r2SCAN+rVV10 run on clean ZrN(100) slab, etch step *Zr + *NH2 + HF(g) → *Zr-F + NH3(g) (HF turning NH2 into NH3; once the site has reacted with 2 HF), 1.36 nm² surface cell finished: zirconium-fluorine distance in the transition-state geometry, for the bond that forms = 2.48 Å, nitrogen-hydrogen distance in the transition-state geometry, for the bond that forms = 1.92 Å, r(F-H) at the TS, bond broken = 0.96 Å, N-Zr distance at the transition state, a bond that the reaction breaks, shorter of two = 2.29 Å, N–Zr distance at the saddle point, longer of two bonds broken by the reaction = 2.39 Å, ω_imag at the TS, lower bound on its absolute value = 401 cm-1